When the reaction Si-O + H2 → Si-H + H-O of one molecule with one Si-O bond in amorphous SiO₂ network (at one 1.64 Å bond picked for a low product, with the attacked Si bonded to 4 O, and the leaving O to 2 Si at an angle of 157° to the bond, at the transition state) is calculated with r²SCAN+rVV10 (remark: a learned potential made the glass), the imaginary-mode wavenumber with the rest of the host held rigid is 908 cm^-1, the Si–O distance for the scissile bond (attacked to departing atom) is 1.99 Å, the d(Si–H) between the attacked atom and the attacking atom from the molecule is 1.59 Å, the distance between the attacking H of the molecule and the transferred H is 1.06 Å and the leaving O–transferred H separation is 1.17 Å.